According to r2SCAN+rVV10, C9H6O7Sr [No. 2] has an elastic stiffness constant C44 of 4.1 GPa, an elastic stiffness constant C55 of 29.5 GPa, an elastic stiffness constant C66 of 7.7 GPa, an elastic stiffness constant C14 of -2.0 GPa, an elastic stiffness constant C15 of -2.7 GPa and an elastic stiffness constant C16 of -4.2 GPa. According to r²SCAN, Sr2LaZn9 [No. 166] has an interband contribution to ε2 at 3 eV of 8.2 and an interband contribution to ε2 at 5 eV of 5.7.